Simulation summary

compound; space group; system; method; remark; result
YMg2; No. 141; (001) surface, film thickness 13.8 Å; PBEsol; -; E_vac − EF 3.2 eV
Zr2Ni2Ge3; No. 63; -; PBEsol; -; "electronic density of states near the Fermi level (within about 0.4 eV) 0.487 states/eV per atom; Hill shear modulus 77.26 GPa; aggregate Young's modulus Y (VRH) 198.8 GPa; Poisson's ratio from the Hill-averaged bulk and shear moduli 0.287; isotropic aggregate VP 5.699 km s⁻¹; transverse elastic wave velocity in the polycrystal 3.117 km s⁻¹"
Ni3CoFe2; No. 164; -; r2SCAN-L; -; magnetic moment 1.5 μ_B/atom
Sc2CoIn; P4/mmm; -; N12; -; "electronic density of states near the Fermi level (within about 0.2 eV) 0.516 states/eV per atom; average Fermi velocity 3.694 10⁵ m/s; spin polarization near EF 3.49 %; maximum atom-resolved spin moment 0.879 μB"
CuMn2Sn2; P2/c; Sb substituting for Sn (6-fold site), 1 in 12; r2SCAN; -; "electronic density of states near the Fermi level (within about 0.4 eV) 0.521 states/eV per atom; spin polarization near EF -27.28 %; total spin moment ms of the cell 38.78 μB; maximum atom-resolved spin moment 3.605 μB"
Sn3HfO8; No. 3; neutral v_O defect (site 1 of 4), 24-atom supercell, referenced to the pure elements; r2SCAN; -; defect formation enthalpy ΔHf 4.6 eV
TlRuTeO6; No. 149; neutral v_O defect, 27-atom supercell, referenced to the pure elements; PBEsol; -; defect formation enthalpy ΔHf 2.2 eV
AlInCl6; No. 5; two-dimensional crystal, 4 layers thick; HISS; -; calculated Eg (direct) 6.105 eV
CuCaSb; No. 194; neutral v_Sb defect, 24-atom supercell, referenced to the pure elements; r2SCAN; -; defect formation enthalpy ΔHf 3.8 eV
Ba6S5Te; No. 12; neutral H_i defect, 36-atom supercell; PBEsol; -; "total spin moment ms of the cell 1 μB; maximum atom-resolved spin moment 0.220 μB"
Sn6CuAu3Ni2; No. 162; (11-20) surface, film thickness 3.6 Å; HSE06; doubtful: it includes the strain energy of another functional's geometry; surface energy σ 0.7 J/m²
Ni2PtCo3; -; (001)-oriented film, film thickness ~10 Å; r2SCAN; -; magnetic moment 1.3 μ_B/atom
AlCoMo3Nb3; No. 146; -; r2SCAN+rVV10; -; "electronic density of states near the Fermi level (within about 0.4 eV) 0.819 states/eV per atom; spin polarization near EF 9.95 %; maximum atom-resolved spin moment 1.696 μB"
HgCdAsBr; No. 51; two-dimensional crystal, 1 ML; SG4; -; E_vac − E_CBM 4.0 eV
In4AsSb3; No. 121; neutral v_In defect, 32-atom supercell, referenced to the pure elements; PBEsol; doubtful; defect formation enthalpy ΔHf 2.2 eV
SnGa2Ti5; No. 69; In_Sn defect, 1 of 4 replaced; OFR2; doubtful: it includes the strain energy of another functional's geometry; substitutional energy 0.8 eV